Calculated properties

* IrAg₂CuAl₄ (11-20) surface in P3m1, 6.3 Å film: hybrid DFT (HSE06) (remark: doubtful: the cells may differ in a second way, such as a distortion that only some of them made, so their differences needn't come from the stated change) workfunction 4.63 eV
* Ge₂SiC in Pm, P_Si center (next to 3 C), 1 in 6: DFT (PBEsol) N(E) within ~0.4 eV of EF 0.152 states/eV per atom
* NaLi₂Lu₃Rh₃Sb₃ in Imm2: WC CBM effective mass 0.62 m0
* Ba₂NiCu (11-20) surface in R3m, 6.4 Å film: hybrid DFT (HSE06) (remark: doubtful: it includes the strain energy of another functional's geometry) surface energy 0.47 J/m2
* Ba₂ZrGeO₆ in Fm-3m, Al_Ge center, 1 in 4: hybrid DFT (HSE06) (remark: doubtful: the moment doesn't fit the electron count, so bands are partly filled on this k-mesh) computed max. energy gap near EF 5.307 eV, computed electronic gap between occupied and empty levels 0.000 eV, cell spin magnetic moment 0.500 Bohr magnetons, maximum local spin moment 0.068 Bohr magnetons
* Fr₂RbGaF₆ in Fm-3m, Va_F⁰ center, 30-atom cell, from the pure elements: DFT (PBEsol) E_form 5.63 eV
* Pb₃Sn₂SeTe₄ (100) surface in Imm2, 4.5 Å film: r²SCAN+rVV10 ionization potential (IP) 4.58 eV
* K3Ta2NbO9 in Cmmm, V substituting for Nb, 1 in 4: DFT (r2SCAN) cell parameter a 5.627 Å, length of lattice vector b 16.88 Å, unit-cell parameter c 3.976 Å, average bond length at the dopant site (6 nearest neighbors) 1.913 Å, ΔV_atom/V_atom -1.064 %